Calculated properties

Q: What does DFT-HSE06 give for Ru6Ta3Mo3Ni4 (space group Fmm2) (remark: doubtful: it includes the strain energy of another functional's geometry)?
A: The alloy formation enthalpy from the P4mm parent compounds Ru₃Mo₃Ni₂ and Ru₃Ta₃Ni₂ is -33.60 meV atom⁻¹.